Task: estimate the HSE06 result for a (11-20)-oriented trigonal Fe5Si surface (P-3m1) (3.9-Å-thick slab).
Answer: density of states within about 0.2 eV of the Fermi level 0.325 states/eV per atom, spin polarisation near the Fermi level -11.65 % and largest spin moment on one atom 3.044 μB

Q: What does PBEsol give for a (10-10)-oriented hexagonal SrIn5 surface (P6/mmm) (17.9-Å-thick slab)?
A: The density of states within about 0.2 eV of the Fermi level is 0.564 states/eV per atom.

Task: estimate the PBEsol result for a (010)-oriented orthorhombic La3Pd3Ge surface (Imm2) (8.6-Å-thick slab).
Answer: density of states within about 0.2 eV of the Fermi level 0.714 states/eV per atom

Task: estimate the PBEsol result for a (10-10)-oriented trigonal Zr2N surface (P-3m1) (5.6-Å-thick slab).
Answer: density of states within about 0.2 eV of the Fermi level 1.271 states/eV per atom

Q: What does r2SCAN give for a (010)-oriented monoclinic Ru3Pt2Ni surface (Cm) (8.1-Å-thick slab)?
A: The density of states within about 0.2 eV of the Fermi level is 1.096 states/eV per atom, the spin polarisation near the Fermi level is -5.59 % and the largest spin moment on one atom is 1.615 μB.

Task: estimate the r2SCAN+D3(BJ) result for orthorhombic Ti4Al (Imma).
Answer: density of states within about 0.2 eV of the Fermi level 1.100 states/eV per atom

Q: What does HSE06 give for a (100)-oriented tetragonal Ti3GaC surface (P4/mbm) (11.6-Å-thick slab)?
A: The density of states within about 0.2 eV of the Fermi level is 0.464 states/eV per atom.

Q: What does HSE06 give for Zr2Ni2Ag (P4/mbm)?
A: The density of states within about 0.2 eV of the Fermi level is 0.573 states/eV per atom.